{"compound": "Y2RuAl", "space_group": "P4/mmm", "method": "DFT-r2SCAN", "average interband dielectric loss factor ε″ over the 800–2500 nm band": 16}
{"compound": "Zr3CBi", "space_group": "Cmcm", "method": "DFT-r2SCAN", "⟨V_Bader⟩(Zr) [Å³]": 16.5, "⟨V_Bader⟩(C) [Å³]": 15.7, "⟨V_Bader⟩(Bi) [Å³]": 32.5}
{"compound": "Pd4Au3Ga2", "space_group": "C2/m", "method": "DFT-r2SCAN", "ρλ along the worst axis [×10⁻¹⁶ Ω m²]": 25.0}
{"compound": "YMn4Ga8", "space_group": "I4/mmm", "method": "DFT-r2SCAN", "ρλ along the worst axis [×10⁻¹⁶ Ω m²]": 41.6}
{"compound": "Sr3Pt4Sn4", "space_group": "I-43m", "method": "DFT-r2SCAN", "⟨V_Bader⟩(Sr) [Å³]": 21.3, "⟨V_Bader⟩(Pt) [Å³]": 32.8, "⟨V_Bader⟩(Sn) [Å³]": 23.0}
{"compound": "Rh4CuGe2", "space_group": "R-3m", "method": "DFT-r2SCAN", "electric field gradient V_zz at Cu [×10²¹ V/m²]": 0.24, "EFG asymmetry parameter η at the Cu site": 0.00, "magnitude of C_Q(Cu) [MHz]": 1.28, "Cu NQR frequency ν_NQR (highest line) [MHz]": 0.638, "electric field gradient V_zz at Ge [×10²¹ V/m²]": 0.68, "EFG asymmetry parameter η at the Ge site": 0.00}
{"compound": "BaBe(AsO4)F", "space_group": "Cc", "method": "DFT-r2SCAN", "average Ba Bader charge [e]": 1.72, "average Be Bader charge [e]": 1.77, "average As Bader charge [e]": 2.82, "average O Bader charge [e]": -1.35, "average F Bader charge [e]": -0.90}
{"compound": "Ba2In3Ga", "space_group": "Cm", "method": "DFT-r2SCAN", "remark": "metallic, and in good metals electrons carry most of the heat", "K/G": 1.37, "longitudinal speed of sound [km/s]": 3.36, "sound velocity v_T (shear mode) [km/s]": 2.04, "mean acoustic wave velocity [km/s]": 2.26, "Debye temperature (Θ_D) [K]": 214, "κ_L,min [W/(m K)]": 0.42}